crystal, space group, system, method, remark, result
"silicon nitride wet-etch step in which water, aided by H2SO4, cleaves the Si-N bond of the model cluster Si(NH2)3-NH2 in aqueous solution", -, "reactants plus 3 explicit H2O, preformed etchant complex conc. 1 M, associative mechanism", ωB97M-V/SMD//B3LYP-D4, this method missed its lab check, electronic energy of the reactant complex relative to the isolated reactants -105.4 kJ mol⁻¹; ΔE_elec of TS1 (Si-O formation) vs. separated reactants -97.2 kJ mol⁻¹; electronic energy of the first intermediate (adduct) relative to the separated reactants -149.6 kJ mol⁻¹; electronic energy of the second transition state (hydrogen transfer) with respect to the isolated reactants -143.0 kJ mol⁻¹; ΔE_elec of INT2 (adduct) vs. separated reactants -175.7 kJ mol⁻¹; E(TS3) − E(separated reactants) for the step with 2 H transfers -159.9 kJ mol⁻¹
"C dangling-bond center (C occupying an outermost-layer Si site, three back bonds to C) near the interface in model 4 of SiO2 on the (0001) and (000-1) faces of 4H-SiC", -, "0.9 Å into the 4H-SiC from interface 1, the Si face, (0001), of 4H-SiC against SiO2, total charge 0, reaction: C• + H2S → C-SH + H", LC-ωPBE + transition-state theory with a kT/h prefactor, "one path at one site in one model; the released atom ends up bonded, not free; not checked against measurements", log10 of the zero-point-energy-corrected forward reaction frequency in Hz (s⁻¹) at 125 °C 3.1; log10 of the zero-point-energy-corrected forward reaction frequency in Hz (s⁻¹) at 400 °C 7.3; log10(k_rev/s⁻¹) with zero-point energy correction at 125 °C -17.2; log10(k_rev/s⁻¹) with zero-point energy correction at 400 °C -4.7
the gas-phase ligand exchange Rh(CH2CHCH2)3 + Al(CH3)3 → Rh(CH2CHCH2)2(CH3) + Al(CH2CHCH2)(CH3)2, -, -, r2SCAN-D4//ωB97X-D3(BJ), "not checked against measurements; the saddle lies below the separated products; part of the path wasn't followed, so the barrier may be higher; a lower saddle may exist", enthalpic barrier at 298 K from infinitely separated reactants along the singlet reaction path 56.4 kJ mol⁻¹
a-Si:H with 10 at.% H (H12Si108 model), -, one N2 molecule, rev-vdW-DF2 on r2SCAN+rVV10 geometries, "not checked against measurements; a learned potential made the glass; for the intact gas, which may also react with the glass", "incorporation energy at the lowest-energy site (relative to the isolated gas species, negative if bound, median of 5 supercells) 0.07 eV"
Al, Fm-3m, "freestanding 1.2 nm (100) film, 6 monolayers, 300 K, transport along [011]", DFT (r2SCAN), not checked against measurements, "ballistic conductance per unit width 20.6 G₀/nm; ballistic conductance per unit cross-sectional area 1.34 ×10¹⁵ S/m²; ballistic conductance per unit area relative to bulk 0.973; relative conductivity σ/σ_bulk (constant-τ approximation, same τ for both) 0.920"
NH3 on the (110) surface of molybdenum precovered with 2.7 CH2CHCH2 species per nm², -, 1.12 nm² of surface per periodic cell, optB88-vdW//rev-vdW-DF2, the same calculation in rev-vdW-DF2 missed its lab check on clean surfaces, E_ads (negative if bound) -0.87 eV; adsorption energy difference from the bare surface (positive if weaker) 0.25 eV
Pca2_1 HfO2 (100) slab in vacuum (6 cation layers), -, "polar axis ∥ c, double-sided H2O adsorption at 2 per 25 Å² per face", HSE06 on r2SCAN+rVV10 geometries, not checked against measurements; sensitive to the arrangement of H; the k-mesh can miss a band edge, bulk-referenced electron affinity (average of the two surfaces) 0.81 eV
gas-phase electron-impact dissociative ionization e + IrCl3(OH) → IrCl3⁺ + OH + 2e, -, -, B2GP-PLYP-D3(BJ)//ωB97X-D3(BJ), not checked against measurements; a ground state's spin is unsure, thermochemical reaction threshold ΔE(0 K) 11.79 eV
amorphous In-Ga-O with In:Ga = 1:1, -, "Ga atom (bonded to 4 O; 2.31 Å from the defect) at interstitial H (charge -1; as a hydroxyl; nearest metals Ga at 2.3 Å, In at 2.5 Å, In at 2.8 Å, In at 3.1 Å and In at 3.4 Å)", LAK on r2SCAN geometries, "such values missed their lab check; a learned potential made the glass; metals trap two of the electrons, and in HSE06 such forms are almost never as stable as charge +1; includes a lasting rearrangement of the glass", C_Q (e²qQ/h) of ⁷¹Ga 13.4 MHz
Pca2_1 ZrO2 (111) slab in vacuum (5 cation layers), -, "polar direction [001], 1×2 periodicity, OH⁻/H⁺ adsorbed on the positive/negative surface, 1 of each ion per 92 Å² cell", r2SCAN+rVV10, not checked against measurements, E_rel of the parent crystal (reference: bulk monoclinic P21/c) 34.8 meV per cation
gas-phase OH elimination from MoCl(OH)⁻ yielding MoCl⁻, -, -, ωB97M-V//ωB97X-D3(BJ), not checked against measurements; a ground state's spin is unsure, ΔE_diss(0 K) 4.35 eV
ZrF4, P21/c, -, rev-vdW-DF2, -, d_min(F-F) 2.348 Å; minimum F-Zr distance 2.039 Å